r2SCAN molecular dynamics run on Si(100)-(2×1), with one H on each dimer atom, then modified (added HCl: 1.7 per nm²), recoil ejection of Cl from the surface, kick along the outward normal to the Cl atom, which has 1 Cl-Si bond to the surface and is outermost, 1.18 nm² cell at 0 K, one trajectory after a recoil of 4.899 eV finished: outward normal displacement of Cl at t = 10.28 fs = 0.51 angstrom, outward normal displacement of Cl at t = 22.79 fs = 1.04 angstrom, outward normal displacement of Cl at t = 38.19 fs = 1.56 angstrom, outward normal displacement of Cl at t = 55.79 fs = 2.01 angstrom, outward normal displacement of Cl at t = 79.99 fs = 2.51 angstrom, outward normal displacement of Cl at t = 108.59 fs = 3.02 angstrom